First-principles data

Task: estimate the r²SCAN result for Ca6Tc2N6H (#148).
Answer: magnetic moment 0.0 μB per atom

Task: estimate the r²SCAN result for Sr2V2O7 (P-1).
Answer: electron density of states mass 23 m_e, effective density of conduction states at 300 K 2.7e+21 per cm³, distance to the next conduction band 0.09 eV, hole mass 4.8 m_e, hole density of states mass 6.9 m_e and effective density of valence states at 300 K 4.5e+20 per cm³